DFT results

Formula & Space group & Theory & Result \\
\hline
Nb$_{12}$WSn$_{3}$ & Pmmm & DFT-r2SCAN & DOS(E$_{F}$) (with SOC) 0.83 per eV per atom \\
Hf$_{3}$Co$_{5}$B$_{2}$ & P4/mbm & DFT-r2SCAN & net magnetization 0.00 μ_B/atom \\
CNAS (Ca$_{3}$Al$_{3}$NbSi$_{2}$O$_{14}$) & - & DFT-r2SCAN & Al 3p orbital occupancy per atom 0.7; occupied Al 3p band centre relative to the VBM -3.50 eV; Nb 4d orbital occupancy per atom 2.5; occupied Nb 4d band centre relative to the VBM -3.55 eV; Si 3p orbital occupancy per atom 0.9; occupied Si 3p band centre relative to the VBM -3.86 eV \\
Sr2CuGa7 & P-4m2 & DFT-r2SCAN & atomic volume 20.2 Å³/atom \\
Ca$_{4}$RhCuZn$_{2}$ & P$\bar{6}$m2 & r2SCAN+rVV10 & interband contribution to ε$_{2}$ at 0.5 eV 66; interband contribution to ε$_{2}$ at 0.75 eV 24; interband contribution to ε$_{2}$ at 1 eV 14; interband contribution to ε$_{2}$ at 1.25 eV 14; interband contribution to ε$_{2}$ at 1.5 eV 13; interband contribution to ε$_{2}$ at 2 eV 7.8 \\
AgAuF$_{3}$ & Pmmn & DFT-r2SCAN & atomic volume 14.9 Å³/atom \\
La3SnC & P-1 & DFT-r2SCAN & V$_{zz}$(Sn) -7.81 ×10²¹ V/m²; (V$_{xx}$ − V$_{yy}$)/V$_{zz}$ at the Sn site 0.68; V$_{zz}$(C) -2.09 ×10²¹ V/m²; (V$_{xx}$ − V$_{yy}$)/V$_{zz}$ at the C site 0.21 \\
Sc$_{6}$CuIn$_{2}$ & P$\bar{6}$2m & DFT-r2SCAN & Sc 3d PDOS at E$_{F}$ (states/eV/Sc atom) 0.71; Cu 3d PDOS at E$_{F}$ (states/eV/Cu atom) 0.057; In 5s PDOS at E$_{F}$ (states/eV/In atom) 0.015; In 5p PDOS at E$_{F}$ (states/eV/In atom) 0.22 \\
C22H24Cl2N2O4 & P-1 & r2SCAN+rVV10 & atomic volume 9.7 Å³/atom \\
YbB4O7 & Pmn21 & DFT-r2SCAN & Yb 5d orbital occupancy per atom 0.6; occupied Yb 5d band centre relative to the VBM -7.65 eV; Yb 4f orbital occupancy per atom 14; occupied Yb 4f band centre relative to the VBM -0.04 eV; B 2p orbital occupancy per atom 0.7; occupied B 2p band centre relative to the VBM -10.23 eV \\
GdZn$_{2}$ & Imma & DFT-r2SCAN & V$_{zz}$(Gd) -5.59 ×10²¹ V/m²; (V$_{xx}$ − V$_{yy}$)/V$_{zz}$ at the Gd site 0.48; absolute value of eQV_zz/h at the gadolinium nucleus 172 MHz; highest NQR transition frequency for Gd 89.1 MHz; V$_{zz}$(Zn) 4.81 ×10²¹ V/m²; (V$_{xx}$ − V$_{yy}$)/V$_{zz}$ at the Zn site 0.13 \\
Fe$_{3}$CoPd$_{4}$ & C2/m & DFT-r2SCAN & mean net atomic charge of Fe from Bader analysis 0.61 e; mean net atomic charge of Co from Bader analysis 0.30 e; mean net atomic charge of Pd from Bader analysis -0.54 e \\